Simulation summary

TiCpCl adsorbed on N/Ti-terminated TiN(100) by optB88-vdW//rev-vdW-DF2 (remark: the same calculation in rev-vdW-DF2 missed its lab check) -> formation energy (against Ti(s), CH4(g), HCl(g) and H2(g)) 2.02 eV
elementary step CH2NC* + O* → CHNC* + OH* on Mo(111) by harmonic transition-state theory on rev-vdW-DF2 (remark: this method missed its lab check on barriers) -> log10 of the forward rate constant in s⁻¹ (200 °C, per site at unit coverages) 2.8, log10 of the forward rate constant in s⁻¹ (300 °C, per site at unit coverages) 4.6, log10 of the forward rate constant in s⁻¹ (400 °C, per site at unit coverages) 5.8, log10 of the backward rate constant in s⁻¹ (300 °C, per site at unit coverages) 6.8